Simulation summary

Calculations on RbSnBr3 (Pm-3m) (-1% biaxial strain in the (111) plane) with DFT (PBE) yield a unit cell dimension a of 5.867 Å, a crystal density of 3.651 g cm⁻³, a mean nearest-neighbor separation of 3.170 Å, a shortest bond length from Rb to its first coordination sphere of 4.116 Å, a maximum distance from Rb to its first-shell neighbors of 4.182 Å and a strain perpendicular to the (111) plane of 1.365 %.
Calculations on AlBi₂FeO₆ (C2/m) with DFT (PBEsol) yield a unit cell dimension a of 5.473 Å, a unit cell dimension b of 5.307 Å, a lattice parameter c of 7.599 Å, a crystal density of 8.981 g cm⁻³, a mean nearest-neighbor separation of 1.967 Å and a cell angle beta (conventional cell) of 90.34 °.
With r2SCAN+rVV10, we obtain for ordered GeSb₂Se₀.₅Te₃.₅ (Cm) (-1.6% strain applied along the [010] axis) a unit cell dimension a of 28.14 Å, a unit cell dimension b of 4.147 Å, a lattice parameter c of 7.318 Å, a crystal density of 6.269 g cm⁻³, a mean nearest-neighbor separation of 2.934 Å and a shortest bond length from Te to its first coordination sphere of 2.793 Å.
Calculations on LiNi2Cu3F12 (Cmmm) with PBE+U yield a unit cell dimension a of 6.687 Å, a unit cell dimension b of 6.804 Å and a lattice parameter c of 9.115 Å.
With DFT (PBEsol), we obtain for BaMoS₃ (P6₃/mmc) (+1.6% (11-20) biaxial strain) a unit cell dimension a of 6.703 Å, a lattice parameter c of 5.848 Å, a crystal density of 4.874 g cm⁻³, a mean nearest-neighbor separation of 2.601 Å, a shortest bond length from S to its first coordination sphere of 2.428 Å and a maximum distance from S to its first-shell neighbors of 2.437 Å.
With DFT (PBEsol), we obtain for ordered Pd₂Ge₀.₅Si₀.₅ (C2/m) (-1.2% (001) biaxial strain) a unit cell dimension a of 7.112 Å, a unit cell dimension b of 3.890 Å, a lattice parameter c of 7.238 Å, a crystal density of 9.419 g cm⁻³, a mean nearest-neighbor separation of 2.444 Å and a shortest bond length from Pd to its first coordination sphere of 2.433 Å.
With DFT (PBE), we obtain for FePt₃ (P4/mmm) a unit cell dimension a of 3.918 Å, a lattice parameter c of 3.876 Å, a crystal density of 17.89 g cm⁻³, a mean nearest-neighbor separation of 2.756 Å, a shortest bond length from Pt to its first coordination sphere of 2.756 Å and a maximum distance from Pt to its first-shell neighbors of 2.770 Å. Experiment gives FePt3 (isoferroplatinum, Pm-3m) a density of 18.42 g/cm³ (calculated from X-ray cell).
With DFT (PBEsol), we obtain for CGeSn₂ (Pmm2) a unit cell dimension a of 3.248 Å, a unit cell dimension b of 4.308 Å, a lattice parameter c of 6.055 Å, a crystal density of 6.312 g cm⁻³, a mean nearest-neighbor separation of 2.231 Å and a shortest bond length from C to its first coordination sphere of 1.978 Å.
With DFT (PBEsol), we obtain for InGaPSb (Pm) a unit cell dimension a of 6.003 Å, a unit cell dimension b of 4.218 Å, a lattice parameter c of 8.466 Å, a crystal density of 5.225 g cm⁻³, a mean nearest-neighbor separation of 2.506 Å and a cell angle beta (conventional cell) of 90.07 °.
With DFT (PBE), we obtain for NiAs-type IrSn a unit cell dimension a of 4.026 Å, a lattice parameter c of 5.647 Å, a crystal density of 13.03 g cm⁻³ and a mean nearest-neighbor separation of 2.719 Å. Measurements on IrSn (P63/mmc) find a = 3.99 Å (NiAs type).
Calculations on ordered Hg₀.₅Zn₀.₅Se (P3m1) with DFT (PBEsol) yield a unit cell dimension a of 4.145 Å, a lattice parameter c of 6.876 Å, a crystal density of 6.880 g cm⁻³, a mean nearest-neighbor separation of 2.503 Å, a shortest bond length from Se to its first coordination sphere of 2.442 Å and a maximum distance from Se to its first-shell neighbors of 2.628 Å.
Calculations on Al₄AuCu (Cccm) (+2.4% strain applied along the [100] axis) with DFT (PBEsol) yield a unit cell dimension a of 5.155 Å, a unit cell dimension b of 8.660 Å, a lattice parameter c of 8.566 Å, a crystal density of 6.398 g cm⁻³, a mean nearest-neighbor separation of 2.600 Å and a shortest bond length from Cu to its first coordination sphere of 2.578 Å.